DFT results

Mg3Cd5Te8 [Pm] | DFT (PBEsol) (remark: doubtful: it includes the strain energy of another functional's geometry) | energy relative to the Amm2 order with 54% unlike pairs -0.337 meV/atom